First-principles data

Task: estimate the r2SCAN result for C15 ZrCo₂ in Fd3̄m.
Answer: density of states within about 0.2 eV of the Fermi energy 1.211 states/eV per atom

Q: What does PBEsol give for cubic Au₃Pd in Pm3̄m (cell parameters taken from Au₃Cu) (remark: doubtful)?
A: The density of states within about 0.2 eV of the Fermi energy is 0.317 states/eV per atom and the average Fermi velocity is 8.434 10⁵ m/s.

Q: What does WC give for trigonal Co₅Cu in P3̄m1?
A: The density of states within about 0.2 eV of the Fermi energy is 1.065 states/eV per atom, the spin polarization around the Fermi energy is -68.92 % and the largest local magnetic moment (spin contribution) is 1.696 Bohr magnetons.

Task: estimate the PBEsol result for monoclinic TaNbC₂ in C2/m (-1.6% strain applied along the [001] axis).
Answer: density of states within about 0.2 eV of the Fermi energy 0.347 states/eV per atom, strain energy per atom 4.652 meV per atom and stress along the uniaxial loading direction (positive for tension) -8.097 GPa

Q: What does LDA give for D023 ZrAl3 in I4/mmm?
A: The density of states within about 0.2 eV of the Fermi energy is 0.267 states/eV per atom.

Q: What does LDA give for L10 AuCu in P4/mmm ((001)-plane biaxial strain: -0.5%)?
A: The density of states within about 0.2 eV of the Fermi energy is 0.253 states/eV per atom and the ⟨σ_∥⟩ (tension positive) is -0.900 GPa.

Task: estimate the rev-vdW-DF2 result for orthorhombic SrZrPt₂Ga₂ in Imm2 (at 0.5 GPa).
Answer: density of states within about 0.2 eV of the Fermi energy 0.566 states/eV per atom

Q: What does PBE give for orthorhombic tantalum(IV) sulfide in Pnnm (cell parameters taken from RuS₂)?
A: The density of states within about 0.2 eV of the Fermi energy is 0.713 states/eV per atom.

Q: What does PBEsol give for rhombohedral LaFe₂BiO₆ in R32?
A: The density of states within about 0.2 eV of the Fermi energy is 0.568 states/eV per atom, the spin polarization around the Fermi energy is -66.14 % and the largest local magnetic moment (spin contribution) is 2.659 Bohr magnetons.

Q: What does PW91 give for rhombohedral Co₃PtGeSi₃ in R3?
A: The density of states within about 0.2 eV of the Fermi energy is 0.460 states/eV per atom.

Q: What does r2SCAN give for orthorhombic NbW₃Mo₂ in Amm2 (+0.75% strain applied along the [010] axis)?
A: The density of states within about 0.2 eV of the Fermi energy is 0.412 states/eV per atom, the strain energy per atom is 0.865 meV per atom and the stress along the uniaxial loading direction (positive for tension) is 2.507 GPa.

Q: What does WC give for cubic CoNiSi in F4̄3m?
A: The density of states within about 0.2 eV of the Fermi energy is 1.451 states/eV per atom, the average Fermi velocity is 2.092 10⁵ m/s, the spin polarization around the Fermi energy is -58.82 % and the largest local magnetic moment (spin contribution) is 0.961 Bohr magnetons.